In2AlAsSb2 [I-4m2], +1.5% biaxial strain in the (001) plane
functional: DFT-r2SCAN
calculated energy band gap: 0.39 eV